{"formula": "TlIF6", "sg": "R-3m", "xc": "PBEsol", "onset of strong absorption (10 per μm) [eV]": 3.742, "reflectance at 589 nm [%]": 9.622, "refractive index at 589 nm": 1.899, "extinction coefficient at 589 nm": 0.000, "refractive index at 193 nm": 2.054, "extinction coefficient at 193 nm": 0.936}
{"formula": "chalcopyrite CuGaSe2", "sg": "I-42d", "case": "(110) in-plane biaxial strain of -1.6%", "xc": "PBEsol", "onset of strong absorption (10 per μm) [eV]": 1.553, "reflectance at 589 nm [%]": 35.51, "refractive index at 589 nm": 3.271, "extinction coefficient at 589 nm": 1.431, "refractive index at 193 nm": 2.038, "extinction coefficient at 193 nm": 2.067, "observed": "unstrained CuGaSe2 (I-42d): refractive index = 2.74 (single crystal, at 2480 nm, at 0.5 eV)"}
{"formula": "CdZn7S7Se", "sg": "P3m1", "xc": "HSE06", "onset of strong absorption (10 per μm) [eV]": 3.964, "reflectance at 589 nm [%]": 17.52, "refractive index at 589 nm": 2.438, "extinction coefficient at 589 nm": 0.057, "refractive index at 193 nm": 3.124, "extinction coefficient at 193 nm": 1.284}
{"formula": "CdTiBr6", "sg": "R-3", "xc": "r2SCAN", "onset of strong absorption (10 per μm) [eV]": 1.775, "reflectance at 589 nm [%]": 34.20, "refractive index at 589 nm": 2.885, "extinction coefficient at 589 nm": 1.563, "refractive index at 193 nm": 1.274, "extinction coefficient at 193 nm": 0.426}
{"formula": "CdSe", "sg": "I-43m", "xc": "PBEsol", "onset of strong absorption (10 per μm) [eV]": 2.316, "reflectance at 589 nm [%]": 22.10, "refractive index at 589 nm": 2.709, "extinction coefficient at 589 nm": 0.392, "refractive index at 193 nm": 1.959, "extinction coefficient at 193 nm": 1.685, "observed": "CdSe (P63mc): refractive index = 2.4 (at 4300 nm)"}
{"formula": "Pb3Be3S2Se4", "sg": "Cm", "case": "under uniaxial strain of -1.5% in the [010] direction", "xc": "HSE06", "onset of strong absorption (10 per μm) [eV]": 2.432, "refractive index at 193 nm": 2.030, "extinction coefficient at 193 nm": 2.014}
{"formula": "epsilon-Bi2O3", "case": "under uniaxial strain of +2% in the [100] direction", "xc": "r2SCAN", "onset of strong absorption (10 per μm) [eV]": 3.559, "reflectance at 589 nm [%]": 17.37, "refractive index at 589 nm": 2.429, "extinction coefficient at 589 nm": 0.000, "refractive index at 193 nm": 2.127, "extinction coefficient at 193 nm": 1.493, "observed": "unstrained Bi2O3 (α (bismite), P21/c): refractive index = 2.42 (at 589 nm)"}
{"formula": "La3Cu3Sb4", "sg": "I-43d", "case": "(110) in-plane biaxial strain of -0.75%", "xc": "r2SCAN", "onset of strong absorption (10 per μm) [eV]": 1.279, "reflectance at 589 nm [%]": 50.10, "refractive index at 589 nm": 4.341, "extinction coefficient at 589 nm": 2.504, "refractive index at 193 nm": 1.203, "extinction coefficient at 193 nm": 2.165}
{"formula": "orthorhombic HgO", "case": "under uniaxial strain of -0.8% in the [010] direction", "xc": "HSE06+D3(BJ)", "onset of strong absorption (10 per μm) [eV]": 3.527, "reflectance at 589 nm [%]": 17.78, "refractive index at 589 nm": 2.458, "extinction coefficient at 589 nm": 0.000, "refractive index at 193 nm": 2.180, "extinction coefficient at 193 nm": 1.315, "observed": "unstrained HgO (Pnma): refractive index = 2.5 (293 K)"}
{"formula": "Pb2YNbO6", "sg": "C2/m", "xc": "M06-SX", "onset of strong absorption (10 per μm) [eV]": 4.410, "reflectance at 589 nm [%]": 17.41, "refractive index at 589 nm": 2.432, "extinction coefficient at 589 nm": 0.000, "refractive index at 193 nm": 2.393, "extinction coefficient at 193 nm": 1.475}
{"formula": "KBa2O6Br", "sg": "R-3", "xc": "HSE06", "onset of strong absorption (10 per μm) [eV]": 5.326, "reflectance at 589 nm [%]": 8.997, "refractive index at 589 nm": 1.857, "extinction coefficient at 589 nm": 0.000, "refractive index at 193 nm": 2.016, "extinction coefficient at 193 nm": 0.044}
{"formula": "MgGa2SiO6", "sg": "R3", "xc": "HSE06", "onset of strong absorption (10 per μm) [eV]": 6.537, "reflectance at 589 nm [%]": 8.114, "refractive index at 589 nm": 1.797, "extinction coefficient at 589 nm": 0.000, "refractive index at 193 nm": 2.084, "extinction coefficient at 193 nm": 0.133}
{"formula": "spinel Ni2GeO4", "xc": "r2SCAN", "onset of strong absorption (10 per μm) [eV]": 2.808, "reflectance at 589 nm [%]": 15.71, "refractive index at 589 nm": 2.313, "extinction coefficient at 589 nm": 0.001, "refractive index at 193 nm": 2.042, "extinction coefficient at 193 nm": 0.904}
{"formula": "Lu2Te3", "sg": "R-3m", "xc": "LDA", "onset of strong absorption (10 per μm) [eV]": 1.817, "reflectance at 589 nm [%]": 41.57, "refractive index at 589 nm": 3.922, "extinction coefficient at 589 nm": 1.620, "refractive index at 193 nm": 1.477, "extinction coefficient at 193 nm": 2.032}
{"formula": "Fr2NiH4", "sg": "I4/mmm", "case": "under an applied pressure of 4.5 GPa", "xc": "r2SCAN", "onset of strong absorption (10 per μm) [eV]": 2.988, "reflectance at 589 nm [%]": 13.42, "refractive index at 589 nm": 2.121, "extinction coefficient at 589 nm": 0.240, "refractive index at 193 nm": 2.010, "extinction coefficient at 193 nm": 0.413}
{"formula": "CdHfN2", "sg": "I41/amd", "xc": "PBEsol", "onset of strong absorption (10 per μm) [eV]": 2.662, "reflectance at 589 nm [%]": 31.81, "refractive index at 589 nm": 3.578, "extinction coefficient at 589 nm": 0.172, "refractive index at 193 nm": 2.643, "extinction coefficient at 193 nm": 1.649}